Simulation summary

Q: What does r2SCAN+rVV10 give for InCuXeBr4 [P2/c]?
A: The density ρ is 4.09 g/cc, the formation energy with respect to competing phases is 72 meV per atom and the E_coh per atom is 2.44 eV/atom.

Q: What does r2SCAN give for the zirconium ruthenium oxide Zr2RuO6 [P21/c]?
A: The max. atomic moment is 1.09 Bohr magnetons, the J_s is 0.00 T and the ferromagnetic stabilization energy relative to the lowest competing magnetic order is -28 meV per magnetic atom.

Task: estimate the r2SCAN result for the iron beryllium silicide Fe2BeSi [I4/mmm].
Answer: volume 9.9 Å³/atom

Q: What does r2SCAN+U give for the iron scandium oxide Fe3ScO6 [C2/c]?
A: The max. atomic moment is 3.93 Bohr magnetons, the J_s is 0.00 T and the ferromagnetic stabilization energy relative to the lowest competing magnetic order is -220 meV per magnetic atom.

Q: What does r2SCAN+rVV10 give for the silver gold ruthenium selenide AgAuRu2Se5 [P21/c]?
A: The calculated energy band gap is 0.00 eV.

Task: estimate the r2SCAN+U result for MnTeO4 [I41md] (remark: the magnetic order is undecided).
Answer: net spin moment 0.77 Bohr magnetons per atom

Q: What does r2SCAN+rVV10 give for the mercury gallium bismuth selenide HgGaBiSe [P63mc]?
A: The volume is 30.3 Å³/atom.

Q: What does r2SCAN give for the copper iridium oxide Cu2IrO5 [Pnna]?
A: The volume is 10.2 Å³/atom.